In₃Te₂S (space group P-3m1, #164)
functional: MACE-MPA-0 (machine-learned potential)
single-crystal elastic constant C44: 20.03 GPa
Poisson's ratio from the Hill-averaged bulk and shear moduli: 0.284
aggregate compressional wave velocity V_P: 2.932 km/s
polycrystalline shear wave velocity: 1.610 km/s
Debye temperature (elastic): 175.3 K

Ga₃PAs₂ (space group P3m1, #156), on the lattice of In3PAs2
functional: PET-MAD-S 1.6+D3(BJ) (machine-learned potential)
single-crystal elastic constant C44: 31.04 GPa
Poisson's ratio from the Hill-averaged bulk and shear moduli: 0.042
aggregate compressional wave velocity V_P: 4.161 km/s
polycrystalline shear wave velocity: 2.876 km/s
Debye temperature (elastic): 310.2 K

CuFeSn₂O₆ (space group R3, #146)
functional: rigid-ion Morse (force field)
single-crystal elastic constant C44: 63.15 GPa
Poisson's ratio from the Hill-averaged bulk and shear moduli: 0.269
aggregate compressional wave velocity V_P: 5.935 km/s
polycrystalline shear wave velocity: 3.336 km/s
Debye temperature (elastic): 500.0 K

Ni4GeSi3 (space group R3)
functional: PET-OMat-S (machine-learned potential)
single-crystal elastic constant C44: 24.85 GPa

LiBiO₃ (space group R-3, #148)
functional: SevenNet-0 (machine-learned potential)
single-crystal elastic constant C44: 5.78 GPa
Poisson's ratio from the Hill-averaged bulk and shear moduli: 0.385

PbZrO₂Se (space group P4/mmm, #123), on the lattice of BaZrO2Se
functional: MACE-MPA-0 (machine-learned potential)
single-crystal elastic constant C44: 20.37 GPa
Poisson's ratio from the Hill-averaged bulk and shear moduli: 0.307
aggregate compressional wave velocity V_P: 4.636 km/s
polycrystalline shear wave velocity: 2.447 km/s
Debye temperature (elastic): 298.6 K

VAl (space group P4/mmm, #123)
functional: DFT-PBE
single-crystal elastic constant C44: 121.0 GPa

Ga₂AlP₃ (space group I-4m2, #119), on the lattice of Ga2AlAs3
functional: PET-OMAD-S+D3(BJ) (machine-learned potential)
single-crystal elastic constant C44: 52.15 GPa
Poisson's ratio from the Hill-averaged bulk and shear moduli: 0.173
aggregate compressional wave velocity V_P: 5.729 km/s
polycrystalline shear wave velocity: 3.601 km/s
Debye temperature (elastic): 420.6 K

CrFeSTe (space group P3m1, #156)
functional: SevenNet-l3i5 (machine-learned potential)
remark: doubtful: it relaxed to a cell whose proportions differ from the given one's by over 8%
single-crystal elastic constant C44: 36.17 GPa
Poisson's ratio from the Hill-averaged bulk and shear moduli: 0.247
aggregate compressional wave velocity V_P: 3.660 km/s
polycrystalline shear wave velocity: 2.121 km/s
Debye temperature (elastic): 279.1 K

Pd
functional: revPBE
single-crystal elastic constant C44: 63.67 GPa
expt.: C44 71.6 GPa (single crystal, 298 K)

LuBiAl₂O₆ (space group P4/mmm, #123)
functional: MACE-MPA-0 (machine-learned potential)
single-crystal elastic constant C44: 128.9 GPa
Poisson's ratio from the Hill-averaged bulk and shear moduli: 0.246
aggregate compressional wave velocity V_P: 6.368 km/s
polycrystalline shear wave velocity: 3.696 km/s
Debye temperature (elastic): 558.7 K

InSbSeTe₂ (space group R3m, #160)
functional: DFT (LDA)
single-crystal elastic constant C44: 14.51 GPa

MnFe₃ (space group R-3m, #166)
functional: MEAM (force field)
single-crystal elastic constant C44: 66.72 GPa
Poisson's ratio from the Hill-averaged bulk and shear moduli: 0.291
aggregate compressional wave velocity V_P: 5.910 km/s
polycrystalline shear wave velocity: 3.208 km/s
Debye temperature (elastic): 467.1 K

rock-salt LaS (space group Fm-3m, #225)
functional: DFT-PBEsol
single-crystal elastic constant C44: 23.61 GPa
Poisson's ratio from the Hill-averaged bulk and shear moduli: 0.292
aggregate compressional wave velocity V_P: 5.062 km/s
polycrystalline shear wave velocity: 2.742 km/s
Debye temperature (elastic): 313.7 K
expt.: Debye temperature 276 K (NaCl type, calorimetric, from specific heat at helium temperatures)

B₂NP (space group R3m, #160)
functional: DFT-PBEsol
single-crystal elastic constant C44: 179.6 GPa

Li₂AgAu (space group Fm-3m, #225)
functional: DFT-PBE
single-crystal elastic constant C44: 34.67 GPa
Poisson's ratio from the Hill-averaged bulk and shear moduli: 0.364